rock-salt GeS, at 2 gigapascals; r2SCAN+rVV10; polycrystalline shear modulus in the Voigt-Reuss-Hill approximation 57.25 GPa; E_Hill 140.2 GPa; elastic modulus C11 223.7 GPa; elastic modulus C44 37.46 GPa
Rb2BaZn2S4 (rubidium barium zinc sulfide) (space group P-1), P-1 ordered phase, 50% dissimilar pairs; PET-MAD-S 1.6 (machine-learned potential); polycrystalline shear modulus in the Voigt-Reuss-Hill approximation 13.85 GPa; E_Hill 35.22 GPa; highest zone-center phonon frequency of the computed cell 325.6 cm-1; ΔE vs. C2/m order 22.51 meV atom⁻¹; Poisson's ratio νH in the Hill approximation 0.271; speed of sound (longitudinal, polycrystalline) 3.449 km s⁻¹
Ta3Sc2S6 (tantalum scandium sulfide) (space group R32); PET-MAD-S 1.6 (machine-learned potential); polycrystalline shear modulus in the Voigt-Reuss-Hill approximation 80.00 GPa; E_Hill 193.4 GPa; elastic modulus C11 200.6 GPa; elastic modulus C12 53.53 GPa; elastic modulus C13 63.68 GPa; elastic modulus C33 237.6 GPa
SrMg2As2O8 (space group P-3); MACE-MPA-0 (machine-learned potential); polycrystalline shear modulus in the Voigt-Reuss-Hill approximation 23.76 GPa; E_Hill 63.57 GPa; elastic modulus C11 106.2 GPa; elastic modulus C12 52.50 GPa; elastic modulus C13 42.27 GPa; elastic modulus C33 102.9 GPa
Zr4Si2CN (space group P-3m1), keeping the Ti4Si2CN lattice; MACE-MPA-0 (machine-learned potential); polycrystalline shear modulus in the Voigt-Reuss-Hill approximation 106.0 GPa; E_Hill 292.6 GPa; elastic modulus C11 463.4 GPa; elastic modulus C12 342.5 GPa; elastic modulus C13 376.4 GPa; elastic modulus C33 578.5 GPa
ZnIrBr6 (space group R-3); SevenNet-l3i5 (machine-learned potential); polycrystalline shear modulus in the Voigt-Reuss-Hill approximation 11.36 GPa; E_Hill 29.72 GPa; elastic modulus C11 37.83 GPa; elastic modulus C12 15.12 GPa; elastic modulus C13 19.89 GPa; elastic modulus C33 51.67 GPa
Cd3Hg3S4Te2 (space group P3m1); Stillinger-Weber (force field); polycrystalline shear modulus in the Voigt-Reuss-Hill approximation 23.79 GPa; E_Hill 62.20 GPa; elastic modulus C11 82.35 GPa; elastic modulus C12 36.16 GPa; elastic modulus C13 37.74 GPa; elastic modulus C33 98.45 GPa
Ti-Ni-Rh compound Ti4NiRh (space group P4/mmm); SevenNet-0 (machine-learned potential); polycrystalline shear modulus in the Voigt-Reuss-Hill approximation 38.23 GPa; E_Hill 106.8 GPa; elastic modulus C11 211.0 GPa; elastic modulus C12 147.0 GPa; elastic modulus C13 151.6 GPa; elastic modulus C33 233.4 GPa
AgCd2GaTe4 (silver cadmium gallium telluride) (space group Pm); PET-MAD-S 1.6 (machine-learned potential); polycrystalline shear modulus in the Voigt-Reuss-Hill approximation 11.12 GPa; E_Hill 30.48 GPa; Poisson's ratio νH in the Hill approximation 0.371; speed of sound (longitudinal, polycrystalline) 3.087 km s⁻¹; S-wave velocity of the polycrystalline material 1.398 km s⁻¹; Debye temperature from elastic constants 145.8 K
V-Ni-Pd compound V2Ni3Pd3 (space group Fmmm), keeping the V2Pd3Au3 lattice; MACE-MPA-0 (machine-learned potential); polycrystalline shear modulus in the Voigt-Reuss-Hill approximation 43.13 GPa; E_Hill 100.5 GPa; Poisson's ratio νH in the Hill approximation 0.166; speed of sound (longitudinal, polycrystalline) 3.748 km s⁻¹; S-wave velocity of the polycrystalline material 2.373 km s⁻¹; Debye temperature from elastic constants 307.2 K
InAlPSb (space group P2221); optPBE-vdW; polycrystalline shear modulus in the Voigt-Reuss-Hill approximation 28.24 GPa; E_Hill 71.81 GPa; Poisson's ratio νH in the Hill approximation 0.271; Vickers hardness (empirical model) 4.265 GPa; speed of sound (longitudinal, polycrystalline) 4.559 km s⁻¹
Ga7N3As4 (space group R3m); MACE-MPA-0 (machine-learned potential); polycrystalline shear modulus in the Voigt-Reuss-Hill approximation 31.25 GPa; E_Hill 82.90 GPa; elastic modulus C11 112.5 GPa; elastic modulus C12 55.24 GPa; elastic modulus C13 57.01 GPa; elastic modulus C33 164.3 GPa
CaMgGe (calcium magnesium germanide) (space group P-62m); PBEsol; polycrystalline shear modulus in the Voigt-Reuss-Hill approximation 43.81 GPa; E_Hill 102.0 GPa; elastic modulus C11 106.0 GPa; elastic modulus C12 20.32 GPa; elastic modulus C13 24.79 GPa; elastic modulus C33 103.5 GPa
Ca-Mg-In-Al compound CaMgIn2Al (space group I-4m2); MACE-MPA-0 (machine-learned potential); polycrystalline shear modulus in the Voigt-Reuss-Hill approximation 15.44 GPa; E_Hill 41.25 GPa; elastic modulus C11 54.10 GPa; elastic modulus C12 37.98 GPa; elastic modulus C13 30.73 GPa; elastic modulus C33 69.32 GPa
CdSc2Ni (space group P4/mmm); MACE-MPA-0 (machine-learned potential); polycrystalline shear modulus in the Voigt-Reuss-Hill approximation 37.48 GPa; E_Hill 96.60 GPa; elastic modulus C11 131.9 GPa; elastic modulus C12 49.53 GPa; elastic modulus C13 59.57 GPa; elastic modulus C33 92.01 GPa
Eu-Mg compound EuMg5 (space group F-43m); MACE-MPA-0 (machine-learned potential); polycrystalline shear modulus in the Voigt-Reuss-Hill approximation 13.32 GPa; E_Hill 34.98 GPa; ΔE (vs. P6/mmm phase) 24.59 meV atom⁻¹; Poisson's ratio νH in the Hill approximation 0.314; speed of sound (longitudinal, polycrystalline) 4.128 km s⁻¹; S-wave velocity of the polycrystalline material 2.152 km s⁻¹
HfSc2Zn3 (space group P4/mmm); PET-OMat-S (machine-learned potential); polycrystalline shear modulus in the Voigt-Reuss-Hill approximation 42.14 GPa; E_Hill 108.6 GPa; elastic modulus C11 114.4 GPa; elastic modulus C12 71.71 GPa; elastic modulus C13 72.12 GPa; elastic modulus C33 112.0 GPa
Ru-Ag-Cu compound RuAg2Cu3 (space group P3m1); MACE-MPA-0 (machine-learned potential); polycrystalline shear modulus in the Voigt-Reuss-Hill approximation 44.46 GPa; E_Hill 119.4 GPa; elastic modulus C11 207.7 GPa; elastic modulus C12 119.0 GPa; elastic modulus C13 73.19 GPa; elastic modulus C33 197.6 GPa
C2H9N4O4As (space group Cc); SevenNet-0+D3(BJ) (machine-learned potential); polycrystalline shear modulus in the Voigt-Reuss-Hill approximation 5.73 GPa; E_Hill 15.23 GPa; Poisson's ratio νH in the Hill approximation 0.329
SnSi5 (space group R32); PET-OMat-S (machine-learned potential); polycrystalline shear modulus in the Voigt-Reuss-Hill approximation 47.37 GPa; E_Hill 117.0 GPa; elastic modulus C11 139.9 GPa; elastic modulus C12 48.84 GPa; elastic modulus C13 31.02 GPa; elastic modulus C33 161.6 GPa
TiSiC2 (space group R3m); PBEsol; polycrystalline shear modulus in the Voigt-Reuss-Hill approximation 64.35 GPa; E_Hill 173.4 GPa; elastic modulus C11 348.7 GPa; elastic modulus C12 112.9 GPa; elastic modulus C13 101.5 GPa
Li2ZnGeTe4 (space group I-42m); SevenNet-l3i5 (machine-learned potential); polycrystalline shear modulus in the Voigt-Reuss-Hill approximation 10.85 GPa; E_Hill 28.74 GPa; elastic modulus C11 40.33 GPa; elastic modulus C12 26.03 GPa; elastic modulus C13 20.59 GPa; elastic modulus C33 32.95 GPa
Mn-Co-Pt-Ni compound MnCo2Pt5Ni2 (space group P2/m); SevenNet-0 (machine-learned potential); polycrystalline shear modulus in the Voigt-Reuss-Hill approximation 60.85 GPa; E_Hill 164.4 GPa; Poisson's ratio νH in the Hill approximation 0.351; speed of sound (longitudinal, polycrystalline) 4.141 km s⁻¹; S-wave velocity of the polycrystalline material 1.983 km s⁻¹; Debye temperature from elastic constants 278.3 K
Ir-Cd compound Ir7Cd (space group Fm-3m); PBEsol; polycrystalline shear modulus in the Voigt-Reuss-Hill approximation 173.8 GPa; E_Hill 444.3 GPa; elastic modulus C11 494.9 GPa; elastic modulus C12 253.5 GPa; elastic modulus C44 221.8 GPa; Poisson's ratio νH in the Hill approximation 0.278